Simulation summary

When ZnCd2BeSe4 [R3m, no. 160] (using the BeCd2ZnS4 cell parameters) is calculated with HSE06 hybrid DFT, the calculated VBM–CBM gap is 2.23 eV. When indium disilicate (In2Si2O7) [C2/m, no. 12] is calculated with TASK, the calculated VBM–CBM gap is 4.93 eV. When Mg5S4Se [C2/m, no. 12] is calculated with HSE06 hybrid DFT, the calculated VBM–CBM gap is 3.37 eV. We ran HISS on NiRu2 [P-3m1, no. 164] (biaxially strained by +2.4% in the (0001) plane) and found that its calculated VBM–CBM gap is 0.00 eV. We ran M06-2X on ZnMgO2 [P3m1, no. 156] and found that its calculated VBM–CBM gap is 6.85 eV. When Mg0.5Zn0.5O (alloy) is measured, the band gap is 4.5 eV (film). We ran HSE06+D3 on rhombohedral Bi2Te3 [R-3m] and found that its calculated VBM–CBM gap is 0.86 eV. In the lab, it shows a band gap of 0.13 eV (trigonal). When AuAg2Na3F6 [C2/m, no. 12] is calculated with r2SCAN meta-GGA, the calculated VBM–CBM gap is 2.38 eV. When PbCs2BrI3 [Immm, no. 71] (biaxially strained by -0.8% in the (001) plane) is calculated with HSE06 hybrid DFT, the calculated VBM–CBM gap is 2.42 eV. We ran HSE06+D3(BJ) on AlAsSe3 [C2/m] and found that its calculated VBM–CBM gap is 1.60 eV. We ran DFT (PBEsol) on stannite-type copper zinc germanium selenide (strained +1.8% in shear between [001] and [100]) and found that its calculated VBM–CBM gap is 0.00 eV. In experiments on unstrained Cu2ZnGeSe4 (tetragonal), the band gap is 1.63 eV. We ran HSE06 hybrid DFT on Rb4Li2BiSb [Amm2] (+3% uniaxial strain along [001]) and found that its calculated VBM–CBM gap is 0.99 eV. When AlZnNi3Ca [P2/m, no. 10] is calculated with HSE12s+SOC, the calculated VBM–CBM gap is 0.00 eV.